Computed values

## La3AgAl3Ge2 (P-62m)
DFT-PBEsol results
remark: without LO-TO splitting
highest zone-center phonon: 258 cm⁻¹

## VCu2 (P6/mmm, #191)
DFT-PBEsol results
remark: without LO-TO splitting
highest zone-center phonon: 270 cm⁻¹

## FeRhCo2 (I-4m2)
PET-OMat-S (machine-learned potential) results
remark: without LO-TO splitting
highest zone-center phonon: 245 cm⁻¹

## SnSi4C2Ge3 (Imm2, #44)
PET-MAD-S 1.6 (machine-learned potential) results
remark: without LO-TO splitting
highest zone-center phonon: 712 cm⁻¹